Computed values

PbIn₂CaBr₆ [R3], uniaxial strain ε = +3% along [0001] by r2SCAN+SOC -> atomic volume 37.3 A^3/atom
ZnCu₂Zr [Fm3̄m] by HSE06 hybrid DFT -> theoretical Eg 0.00 eV
B₃P₂Sb [P4̄m2] by HSE06 hybrid DFT -> atomic volume 13.5 A^3/atom
GaZn₂CsSe₄ [I222] by PET-OMAD-S (machine-learned potential) -> atomic volume 29.5 A^3/atom